Computed values

ordered Ba₀.₂₅Sr₀.₇₅O (space group Cmmm, orthorhombic); PBEsol (remark: without LO-TO splitting); ω_max(Γ) 436 cm-1
FeSi-type RuSi (space group P213), -1% uniaxial strain along [110]; PBEsol (remark: without LO-TO splitting); ω_max(Γ) 451 cm-1
In3P2 (space group R-3m), on the lattice of In3As2; HSE06 (remark: without LO-TO splitting); ω_max(Γ) 196 cm-1
Ba₃Ca₂As₄ (space group C2/m, monoclinic); PBEsol (remark: without LO-TO splitting); ω_max(Γ) 251 cm-1
ZrTiRu₂N₄ (space group Pmmm, orthorhombic); PBEsol (remark: without LO-TO splitting); ω_max(Γ) 582 cm-1
Ga₂AlN₃ (space group P3m1, trigonal), +1.5% uniaxial strain parallel to [0001]; r2SCAN (remark: without LO-TO splitting); ω_max(Γ) 750 cm-1
ZnSnBi2 (space group I-42d); PBEsol (remark: without LO-TO splitting); ω_max(Γ) 171 cm-1
Ra₂LaSbO₆ (space group R-3, rhombohedral), +1.5% strain along the [11-20] axis, no transverse cell relaxation; PBEsol (remark: without LO-TO splitting); ω_max(Γ) 687 cm-1
NaFeS₃ (space group R-3, rhombohedral), ε_biax = +1% in the (0001) plane; r2SCAN (remark: without LO-TO splitting); ω_max(Γ) 412 cm-1
NaAgSe (space group F-43m, cubic); PBEsol (remark: without LO-TO splitting); ω_max(Γ) 203 cm-1
Ga₃AlPAs₃ (space group Pmm2, orthorhombic), ε_biax = +1% in the (001) plane; r2SCAN+D4 (remark: without LO-TO splitting); ω_max(Γ) 419 cm-1
KMg₄P₃ (space group P4/mmm, tetragonal); PET-MAD-S 1.6+D3(BJ) (machine-learned potential) (remark: without LO-TO splitting); ω_max(Γ) 372 cm-1